Simulation summary

Formula  Case  Method  Remark  Energy of the +1/0 transition level relative to the valence-band edge of Si0.75Ge0.25 [eV]
interstitial H near the interface of SiO2 on Si0.75Ge0.25(001) strained to Si  5.6 Å into the amorphous SiO2 from interface 1, bonded to 1 O at charge +1, bonded to 1 Si at charge -1  HISS  one site in one model; one charge is only metastable; the same calculation in HSE06 missed its lab check  1.43